First-principles data

Within HSE06, the (11-20) facet of KCdBiCl6 (space group P312) (t_film = 13.8 Å) is found to have a calculated band gap Eg of 4.70 eV.

Within r²SCAN, BaAl2Ti2O8 (space group P-3) is found to have a lattice parameter a of 5.542 angstrom and a cell parameter along the c axis of 7.995 angstrom.

The (010) surface of Pd2Ni3GeSi3 (space group Amm2) (5.4 Å film) was studied in HSEsol, where its vacuum work function equals 4.89 eV.

Within r²SCAN, the (10-10) facet of AuCoS2 (space group R-3m) (t_film = 3.8 Å) is found to have a largest on-site spin moment of 1.222 μ_B.

Within HSE06, the (110) facet of La5Se4S (space group I4/mmm) (t_film = 9.0 Å) (remark: doubtful) is found to have a DOS near EF (about ±0.2 eV) of 0.298 states/eV per atom.

Within LDA, HfTi4C5 (space group I4/m) is found to have a DOS near EF (about ±0.4 eV) of 0.164 states/eV per atom.

ZrNbMo2Cr4C4 (space group I4mm) was studied in HSE06, where its E_form equals 0.12 eV per atom.

Within PBEsol, Ca2Pt4AgGa3 (space group P-4m2) is found to have a DOS near EF (about ±0.4 eV) of 0.363 states/eV per atom.

Within rSCAN, Sb_Si in SiO2 (space group P6_322) (1 in every 12 substituted) is found to have a total spin moment ms of the cell of 1 μ_B and a largest on-site spin moment of 0.254 μ_B.

Within r²SCAN+D3(BJ), neutral Te_Br in Sr2TeBr2 (space group R-3m) (cell size N_atoms = 35) is found to have an average outward displacement of the defect's nearest neighbors of 0.116 angstrom and a max. displacement of host atoms of 0.130 angstrom.

Within HISS, Cu2Au6In (space group Immm) is found to have a calculated band gap Eg of 0.00 eV.

tetragonal SrHfO3 was studied in MACE-MPA-0 (machine-learned potential), where its mean atomic volume equals 13.9 Å3/atom.

Bi_Sb (site 1 of 2) in Sr8Sb5Te (space group I-4) (1 in every 10 substituted) was studied in r²SCAN+SOC (remark: doubtful: it includes the strain energy of another functional's geometry), where its energy of substitution equals 0.29 eV.

Neutral Mg_i in Mg2Rh2Zn (space group P4/mbm) (40-site supercell, all Δμ = 0 relative to the elemental phases) was studied in PBEsol, where its defect formation enthalpy ΔHf equals -0.40 eV.

Si_As (site 1 of 4) in Ga2AlAs2Sb (space group P3m1) (1 in every 12 substituted) was studied in r²SCAN, where its calculated E_gap (HOMO-LUMO) equals 0.000 eV.

The (10-11) facet of Y4SeS2 (space group R-3m) (t_film = 6.6 Å) was studied in r²SCAN+D3(BJ), where its surface energy σ equals 1.32 J m-2.

Neutral F_i in Sr3NiPtO6 (space group R-3c) (cell size N_atoms = 44) was studied in r²SCAN, where its max. displacement of host atoms equals 0.461 angstrom.

Within PBEsol, the (110) facet of Nb4Mo (space group I4/m) (t_film = 10.3 Å) is found to have a vacuum work function of 3.78 eV.

Te_S in GaPSSe3 (space group P1) (1 in every 6 substituted) was studied in r²SCAN, where its energy of substitution equals 0.84 eV.

Within r²SCAN, a neutral N interstitial in HfTi5Nb2N8 (space group I4/mmm) (32-atom cell) is found to have a max. displacement of host atoms of 0.650 angstrom.

MgMnHfSe4 (space group Imma) was studied in r²SCAN, where its calculated max. energy gap near EF equals 0.242 eV and its calculated E_gap (HOMO-LUMO) equals 0.242 eV.

InAl2As3 (space group Cc) was studied in PBEsol, where its calculated max. energy gap near EF equals 1.102 eV and its calculated E_gap (HOMO-LUMO) equals 1.102 eV.

The (10-10) surface of CaZnO2 (space group P3121) (11.0 Å film) was studied in MACE-MPA-0 (machine-learned potential), where its surface energy σ equals 0.94 J m-2.

Within PBEsol, a (110) film of ZrO2 (about 7 Å thick, with Sn for the outermost Zr) is found to have an average distance from each atom to its closest neighbor of 2.005 angstrom, a geometric thickness (center to center of the outermost atoms) of 5.909 angstrom and a nearest-neighbour separation between a substitutional atom and the host film of 1.948 angstrom.

Within r²SCAN, FePt5 (space group C2/m) is found to have a mean interatomic distance between platinum and its 12 nearest neighbouring atoms of 2.772 angstrom.

Within rMS-RPBEl, the (11-20) surface of MoAs (space group P-6m2) (8.3 Å film) is found to have a vacuum work function of 4.39 eV.

Au_Ru in SrRu2GeAs (space group I4mm) (1 in every 10 substituted) was studied in SG4, where its DOS near EF (about ±0.4 eV) equals 0.404 states/eV per atom.

Ge_Al (next to 6 Al, 1 Co, 1 Cu and 4 W) in W4CoCuAl10 (space group Pmmm) (5% Ge-doped) was studied in HSEsol, where its DOS near EF (about ±0.4 eV) equals 0.137 states/eV per atom, its degree of spin polarisation around EF equals -10.35 %, its total spin moment ms of the cell equals 3.862 μ_B and its largest on-site spin moment equals 1.894 μ_B.

Sc3Zr (space group P-6m2) was studied in PET-OMAD-S (machine-learned potential), where its E_form equals -0.01 eV per atom.

Within r²SCAN, neutral H_i in Cu4Al3 (space group R-3) (cell size N_atoms = 28) is found to have a max. displacement of host atoms of 0.127 angstrom.

Pb3TeSeBr2 (space group P-1) was studied in optPBE-vdW (remark: doubtful: it includes the strain energy of another functional's geometry), where its E_form equals -0.77 eV per atom.

The (11-20) facet of LaPdP (space group P6_3/mmc) (t_film = 4.2 Å) was studied in PBEsol, where its ionization energy equals 3.71 eV.